According to r2SCAN+DMFT at 600 K with a fixed double counting, Sc2Co3Si5 (C2/c) (double counting: fixed, kelvin: 600, wavelength: 555) has an E_g from paramagnetic DMFT optics of 0.0 eV, a 555 nm optical reflectivity within DMFT of 47 %, an absorption coefficient at a wavelength of 555 nm from dynamical mean-field theory of 57.3 per μm, an optical spectral weight ratio SW_DMFT/SW_band (0.5 eV cutoff) of 99 %, a solar absorptivity of the planar metal surface from dynamical mean-field theory of 49 % and a DMFT luminous transmittance of a 10 nm thick metallic film of 25 %.
According to r2SCAN+DMFT at 600 K with a fixed double counting, MnCo₃Ge₂ (Pmma, #51) (double counting: fixed, bands: r2scan, kelvin: 600, wavelength: 5000) has an E_g from paramagnetic DMFT optics of 0.0 eV, a 5000 nm optical reflectivity within DMFT of 83 %, an absorption coefficient at a wavelength of 5000 nm from dynamical mean-field theory of 26.8 per μm, an optical spectral weight ratio SW_DMFT/SW_band (0.5 eV cutoff) of 81 %, a DMFT solar absorptance of a flat surface of 43.8 % and a DMFT luminous transmittance of a 10 nm thick metallic film of 30 %.
At the r2SCAN+DMFT at 600 K with no U on the anions and a fixed double counting level, Ti₃VN₄ (Pm3̄m, #221) (double counting: fixed, bands: r2scan, kelvin: 600, wavelength: 5000) shows an E_g from paramagnetic DMFT optics of 0.0 eV, a 5000 nm optical reflectivity within DMFT of 94 %, an absorption coefficient at a wavelength of 5000 nm from dynamical mean-field theory of 52.0 per μm, an optical spectral weight ratio SW_DMFT/SW_band (0.5 eV cutoff) of 70 %, a solar absorptivity of the planar metal surface from dynamical mean-field theory of 35.3 % and a DMFT luminous transmittance of a 10 nm thick metallic film of 57 %.
According to r2SCAN+DMFT at 600 K with a fixed double counting, MnFeSi2 (Fm-3m) has an E_g from paramagnetic DMFT optics of 0.0 eV and a 5000 nm optical reflectivity within DMFT of 95 %.
At the r2SCAN+DMFT at 600 K with a fixed double counting level, Fe₅Ge₂B (I4/mcm, #140) (double counting: fixed, kelvin: 600, wavelength: 633) shows an E_g from paramagnetic DMFT optics of 0.0 eV, a 633 nm optical reflectivity within DMFT of 50 %, an absorption coefficient at a wavelength of 633 nm from dynamical mean-field theory of 56.1 per μm, an optical spectral weight ratio SW_DMFT/SW_band (0.5 eV cutoff) of 82 %, a solar absorptivity of the planar metal surface from dynamical mean-field theory of 46 % and a DMFT luminous transmittance of a 10 nm thick metallic film of 31 %.
According to r2SCAN+DMFT at 600 K with a fixed double counting, Co₃Ni (Pm3̄m, #221) (double counting: fixed, bands: r2scan, kelvin: 600, wavelength: 5000) has an E_g from paramagnetic DMFT optics of 0.0 eV, a 5000 nm optical reflectivity within DMFT of 93 %, an absorption coefficient at a wavelength of 5000 nm from dynamical mean-field theory of 54.5 per μm, an optical spectral weight ratio SW_DMFT/SW_band (0.5 eV cutoff) of 71 %, a DMFT solar absorptance of a flat surface of 24.7 % and a DMFT luminous transmittance of a 10 nm thick metallic film of 22 %.
According to r2SCAN+DMFT at 600 K with U = 0.1 eV, J = 0 eV and a fixed double counting, L21 Co₂TiAl (u: 0.1, j: 0.0, double counting: fixed, kelvin: 600, wavelength: 365) has an E_g from paramagnetic DMFT optics of 0.0 eV.
According to r2SCAN+DMFT at 600 K with a fixed double counting, Mn13Ge2 (C2/m) (double counting: fixed, bands: r2scan, kelvin: 600, wavelength: 5000) has an E_g from paramagnetic DMFT optics of 0.0 eV, a 5000 nm optical reflectivity within DMFT of 81 %, an absorption coefficient at a wavelength of 5000 nm from dynamical mean-field theory of 24.5 per μm, an optical spectral weight ratio SW_DMFT/SW_band (0.5 eV cutoff) of 60 %, a DMFT solar absorptance of a flat surface of 40.1 % and a DMFT luminous transmittance of a 10 nm thick metallic film of 22 %.